r2SCAN+rVV10 on rescaled r2SCAN geometries run on Ni3Si (Pm-3m), Br trapped at a vacancy of Ni, Br next to 11 Ni and 1 Si, one Si atom moved from its own site to a site of Ni (remark: not checked against measurements; the small cell strains the interstitial, raising its energy) finished: binding energy of interstitial bromine to the vacancy excluding ZPE (positive for attraction) = 4.74 eV, energy released when the vacancy captures an interstitial Br atom (positive if exothermic, with r²SCAN zero-point correction) = 4.74 eV
PBEsol on rescaled r2SCAN geometries run on dinickel silicide (Ni2Si) (Pnma), bromine trapped by the nickel vacancy, the lowest of the inequivalent Ni sites, Br next to 9 Ni and 1 Si, one Si atom moved from its own site to a site of Ni (remark: not checked against measurements; the whole cell distorts with the interstitial, so it may depend much on the cell's size; the small cell strains the interstitial, raising its energy; includes the vacancy's move to another kind of site) finished: binding energy of interstitial bromine to the vacancy excluding ZPE (positive for attraction) = 3.09 eV, energy released when the vacancy captures an interstitial Br atom (positive if exothermic, with r²SCAN zero-point correction) = 3.08 eV